First-principles data

CoPd(110) [Pmmm], 8.5 Å thick film by optB88-vdW => work function 5.10 eV
CFe<sub>2</sub>Li<sub>2</sub>S [P4mm], N substitutional on C, 1 of 4 replaced by PBEsol (remark: doubtful) => density of states within about 0.4 eV of the Fermi level 0.424 states/eV per atom
BiLi<sub>3</sub> [P6<sub>3</sub>/mmc], neutral Bi vacancy, 24-atom supercell, Li-rich conditions by r2SCAN (remark: doubtful: it includes the strain energy of another functional's geometry) => formation energy 0.94 eV
GeNV<sub>3</sub> [Cmcm] by LDA => density of states within about 0.4 eV of the Fermi level 0.812 states/eV per atom
rutile O<sub>2</sub>Ti(100), 6.9 Å thick film by SevenNet-0 (machine-learned potential) => surface energy 0.65 J/m2; vs lab value: O2Ti (rutile, P42/mnm): mean surface energy 2.2 J/m² (calorimetry)
Cd5HgS6 [Cm] by r2SCAN => calculated band gap 1.19 eV
rock-salt AgCl(001), 5.4 Å thick film by WC (remark: doubtful: it includes the strain energy of another functional's geometry) => surface energy 0.17 J/m2
NaTl, (001) thin film, thickness ~8 Å, Ag replacing the outermost Na atoms by PBE+D3 => density of states within about 0.2 eV of the Fermi level 0.700 states/eV per atom
As<sub>2</sub>SnZn [R3m], C substitutional on As (next to 1 Sn and 3 Zn), 1 of 14 replaced by PBEsol => density of states within about 0.4 eV of the Fermi level 0.163 states/eV per atom
ordered GaSe<sub>0.5</sub>S<sub>0.5</sub> [R3m], 2D slab, 3L by HSE06@PBE => calculated band gap 1.99 eV
CaCd<sub>2</sub>P<sub>2</sub>(11-20) [P-3m1], 6.4 Å thick film by PBEsol => ionization energy 4.49 eV
CN<sub>4</sub>Si<sub>2</sub> [Aea2], neutral H at an interstitial site, 28 atoms/cell by PBE => net spin moment of the cell 1 μB, largest spin moment on one atom 0.288 μB
ordered Zn<sub>0.5</sub>Cd<sub>0.5</sub>O(110) [P4/mmm], 11.5 Å thick film by PBEsol+D4 => work function 4.67 eV
Al3GaP4 [P-43m] by PBEsol => volume 20.4 Å³/atom
ordered Hf<sub>0.5</sub>Zr<sub>0.5</sub>N [P-3m1] by rSCAN => density of states within about 0.4 eV of the Fermi level 0.309 states/eV per atom
ordered Cd<sub>0.4</sub>Zn<sub>0.6</sub>S [R3m], Sb substitutional on S (site 1 of 5), x_Sb = 6.67% by PBE => lattice constant a 3.983 Å, lattice constant c 50.15 Å, mean distance from the doped site to its 4 nearest neighbours 2.684 Å, change in volume per atom 2.301 %
Ag<sub>2</sub>Cu<sub>3</sub>Ni(100) [C2/m], 4.0 Å thick film by PBEsol => surface energy 1.51 J/m2
AlGa<sub>2</sub>P<sub>3</sub>(100) [Imm2], 7.7 Å thick film by PBE => electron affinity 4.13 eV
ordered ZnS<sub>0.5</sub>Se<sub>0.5</sub> [R3m], neutral native S interstitial, 28 atoms/cell by PBEsol => calculated widest gap near the Fermi level 1.580 eV, calculated gap between filled and empty levels 1.580 eV
ordered Si<sub>0.5</sub>Ge<sub>0.375</sub>Sn<sub>0.125</sub> [P3m1], P substitutional on Sn, 1 of 4 replaced by r2SCAN => density of states within about 0.4 eV of the Fermi level 0.132 states/eV per atom
Co<sub>2</sub>Fe<sub>3</sub>Ni [P4/mmm] by PBEsol => density of states within about 0.4 eV of the Fermi level 0.968 states/eV per atom, spin polarisation near the Fermi level -66.39 %, largest spin moment on one atom 2.728 μB
ordered Ga<sub>0.125</sub>Al<sub>0.875</sub> [Cmmm], neutral Al vacancy (next to 11 Al and 1 Ga), 32-atom supercell, Ga-rich conditions by PET-OMat-S (machine-learned potential) => formation energy 0.52 eV
AuInSn [R-3m] by PBE+D3 => density of states within about 0.2 eV of the Fermi level 0.363 states/eV per atom
hexagonal diamond Si [P63/mmc], (11-20) surface, 3.8 Å film, hydrogen-capped by PBEsol => distance between the film's outermost nuclei other than H 1.889 Å, shortest distance between two atoms other than H 2.340 Å